DFT results

BaBe(CN$_{2}$)$_{2}$ (space group Pnma, orthorhombic) by HSE06, on the structure from r2SCAN+rVV10 => ion-clamped dielectric constant from the HSE06 hybrid functional 3.32
Sb$_{2}$Se$_{2}$S (space group R3m, rhombohedral) by r2SCAN+rVV10 => formation energy per atom -0.25 eV per atom
Cu$_{2}$MgO$_{3}$ (space group Pmmn, orthorhombic), temperature: 300 by Boltzmann equation in PET-MAD, on a structure that the potential relaxed and DFT didn't => mean lattice thermal conductivity κ$_{L}$ at 300 K (BTE, machine learning potential) 13.91 W/mK, lattice thermal conductivity (LTC) along the highest-LTC direction, MLFF-based BTE, 300 K 19.67 W/mK, lowest directional lattice thermal conductivity at 300 K from the Boltzmann transport equation with a machine-learning interatomic potential 10.73 W/mK, κ$_{ph}$ anisotropy ratio (max/min, 300 K, MLFF + BTE) 1.83, orientation-averaged phonon thermal conductivity at 300 K excluding phonon-isotope scattering (BTE with MLIP force constants) 14.16 W/mK, mean frequency-normalised phonon linewidth at 300 K from MLIP-based Boltzmann transport 2.20 %
Cd2InSbTe2 (space group Pmn21) by r2SCAN+rVV10 => V/N 34.6 Å3/atom
BiMgSiS$_{4}$ (space group P4/nnc, tetragonal) by r2SCAN, of the electrons alone, at long wavelengths => optical birefringence 0.117, optical refractive index 2.386
In3Se4 (space group P-3m1) by r2SCAN+rVV10 => hyperbolic bandwidth 0.00 eV, chroma in the L*a*b* color space 10, color coordinate L* 54, a* value -2, colour coordinate b* -10, smallest principal value of ħω_p 1.63 eV
Nb4Be2C5 (space group P-3m1) by r²SCAN => Allen-Dynes logarithmic average frequency ω$_{ln}$ calculated with the r2SCAN functional 29.5 meV, defect-free London length λ$_{L}$ with the r2SCAN functional 54 nm, ξ$_{0}$ (clean limit, r2SCAN) 98 nm, superconducting gap variation over the Fermi surface (r2SCAN) 39 %, twice the first moment of the Eliashberg function α²F(ω) in r2SCAN 1081 meV², thermodynamic critical field H$_{c}$ at 0 K 48 mT
ZrV(BO$_{3}$)$_{2}$ (space group R-3, rhombohedral) by hybrid HSE06, quasi-harmonic to first order => mean linear thermal expansivity α$_{V}$/3 at 300 K from HSE06 5.0 ppm/K, linear expansion coefficient α averaged over 300–1000 K with the HSE06 hybrid functional 6.3 ppm/K, HSE06 Grüneisen parameter γ at 300 K 0.85, thermal pressure coefficient γ$_{V}$ at 300 K calculated with HSE06 2.17 MPa/K
Pt2US4 (space group I41/a, No. 88) by r²SCAN => bulk elastic modulus 104 GPa
Ni$_{2}$RhIr$_{2}$ (space group Cm, monoclinic) by r2SCAN+rVV10 => calculated E$_{gap}$ 0.00 eV
Sm2Au9Al3 (space group C2/c), (11-2) surface by r²SCAN => surface energy per unit area 1.15 J/m²
Ca2Ni3Ge (space group R-3m) by r2SCAN+rVV10 => V/N 15.7 Å3/atom
perovskite lutetium manganite by r2SCAN+U => density 8.38 g/cm3, ΔE vs. competing phases 34 meV/atom
ordered BeTe$_{0.5}$Se$_{0.5}$ (space group P-4m2, tetragonal) by r²SCAN => net spin moment 0.00 Bohr magnetons per atom
TaWC (space group P3m1, trigonal) by r²SCAN => net spin moment 0.00 Bohr magnetons per atom
MgV$_{3}$O$_{6}$ (space group P1, triclinic) by r2SCAN+U => net spin moment 0.50 Bohr magnetons per atom
Tl4Si2Te5Se (space group C2) by r2SCAN's bands fitted to HSE06's (with spin-orbit coupling) => HSE06 band gap of the underlying bands, including spin–orbit coupling 0.83 eV
Li$_{7}$MgCu$_{4}$Ge$_{3}$Si (space group R3m, rhombohedral) by r2SCAN+rVV10 => V/N 13.0 Å3/atom
Sc$_{6}$C$_{2}$O$_{2}$N (space group P-3m1, trigonal), spin-orbit: if heavy by r²SCAN => phonon-limited resistivity at 300 K along the most conductive direction (r2SCAN, with any spin-orbit correction) 20.39 uOhm cm, ratio of worst-direction to best-direction resistivity in r2SCAN, after any SOC correction 8.28, phonon contribution to the resistivity at 77 K from Ziman's formula with the r2SCAN functional and any spin-orbit coupling (SOC) correction 1.22 uOhm cm, d ln ρ$_{e}$-ph/dT at T = 300 K (r2SCAN, SOC-corrected where applicable) 0.483 % per K, τ$_{Drude}$ (300 K, r2SCAN, SOC-corrected where applicable) 19.3 fs, intraband plasma energy at the r2SCAN level 2.97 eV
Li$_{2}$Zn$_{2}$Al$_{2}$AsP$_{3}$ (space group P-4m2, tetragonal), temperature: 300 by Boltzmann equation in PET-MAD, on a structure that the potential relaxed and DFT didn't => mean lattice thermal conductivity κ$_{L}$ at 300 K (BTE, machine learning potential) 9.35 W/mK, lattice thermal conductivity (LTC) along the highest-LTC direction, MLFF-based BTE, 300 K 10.99 W/mK, lowest directional lattice thermal conductivity at 300 K from the Boltzmann transport equation with a machine-learning interatomic potential 6.08 W/mK, κ$_{ph}$ anisotropy ratio (max/min, 300 K, MLFF + BTE) 1.81, orientation-averaged phonon thermal conductivity at 300 K excluding phonon-isotope scattering (BTE with MLIP force constants) 9.59 W/mK, mean frequency-normalised phonon linewidth at 300 K from MLIP-based Boltzmann transport 1.04 %
Fe5AlS8 (space group F-43m) by r²SCAN => formation energy per atom -0.63 eV per atom
BaNiO3 (barium nickelate) (space group P63cm), temperature: 300 by HSE => proportion of heat-carrying phonon scattering due to 4-phonon interactions at 300 K (Peierls-Boltzmann equation, HSE06 hybrid functional) 7.7 %, cutoff MFP giving half of the total lattice thermal conductivity at 300 K by the BTE with the HSE06 hybrid functional 16.8 nm
AcB$_{4}$ (space group P4/mbm, tetragonal) by r²SCAN => r2SCAN resistivity of a square wire of width 8 nm at 300 K 41.1 uOhm cm
AlSi$_{2}$Se$_{6}$ (space group I-42d, tetragonal), wavelength: 555, thickness: 200 by r2SCAN+rVV10 => smallest principal value of ħω_p 1.02 eV, intermediate principal plasma energy normalized to the largest 1, R at 555 nm 17 %, localized surface plasmon resonance quality factor −ε$_{1}$/ε$_{2}$ at 555 nm 0.00, color coordinate L* 48, a* value 0.00
BeB$_{2}$O$_{4}$ (space group Pna2$_{1}$, orthorhombic) by r²SCAN => V/N 7.0 Å3/atom
ordered Sc$_{0.5}$In$_{0.5}$N (space group P-6m2, hexagonal), temperature: 300, mass of: Sc, mass: 115.0 by Boltzmann equation in r2SCAN, with Sc's mass set to 115 => share of κ$_{lat}$ due to interband phonon tunnelling at 300 K (r2SCAN, Boltzmann equation, mass substitution on one element) 0.39 %, four-phonon contribution to the total scattering rate of heat-carrying phonons at 300 K with one element's mass modified (BTE, r2SCAN) 9.7 %, Λ$_{50}$ at 300 K (phonon BTE, r2SCAN, mass of one element changed) 112.7 nm, r2SCAN phonon thermal conductivity in the a direction at 300 K from Boltzmann transport theory with one element's mass artificially altered 27.51 W/mK, κ$_{L}$ along b at 300 K (r2SCAN, phonon BTE, modified mass for one element) 27.51 W/mK, c-axis lattice thermal conductivity at 300 K from the Boltzmann transport equation in r2SCAN with the atomic mass of one element altered 39.04 W/mK
Ca2IrO4 (space group P-62m) by Meep, on r2SCAN => WGP ER (λ = 365 nm) 4.5 dB, WGP transmittance at 365 nm 85 %
RhTl$_{3}$ (space group Pnma, orthorhombic) by r²SCAN => net spin moment 0.00 Bohr magnetons per atom
MgAl$_{2}$S$_{4}$ (magnesium thioaluminate) (space group Cmcm, orthorhombic) by a learned potential, quasi-harmonic to first order, on a structure that the potential relaxed and DFT didn't => MLIP-predicted c-axis CTE at 300 K 3.4 ppm/K
hexagonal InGaO3 (space group P63/mmc) by r²SCAN => density 6.71 g/cm3, ΔE vs. competing phases -2 meV/atom, cohesive energy of the solid 4.72 eV per atom
In4Ge(PF6)4Cl2 (space group C2) by r2SCAN+rVV10 => density 3.34 g/cm3, ΔE vs. competing phases 70 meV/atom, cohesive energy of the solid 3.99 eV per atom
Ni$_{3}$Be$_{2}$Si (space group P-3m1, trigonal), (10-12) surface, without spin polarization by r²SCAN => surface energy per unit area 1.99 J/m²